First-principles data

polar orthorhombic (Pca21) HfO2 with La on 6.25% of the cation sites and Ta on 6.25% of the cation sites, stress-free, one quasi-random Hf28La2Ta2O64 cell, uniform polarization reversal with the polar and spacer layers swapping roles by DFT (PBEsol) (remark: not checked against measurements; another path to the same state is lower) -> switching barrier 66.5 meV per formula unit
wurtzite GaN doped with 8.33% Yb on the cation sites, stress-free, one Ga44Yb4N48 SQS, most favourable unconstrained ferroelectric reversal path identified in a cell of 48 f.u. by HSE06 on r2SCAN+rVV10 geometries (remark: not checked against measurements) -> switching barrier 94.1 meV per formula unit